ordered Mg₀.₂₅Zn₀.₅Cd₀.₂₅O (space group Pm, no. 6) / PBEsol+D3 / m_h* (harmonic average over directions): 0.544 m₀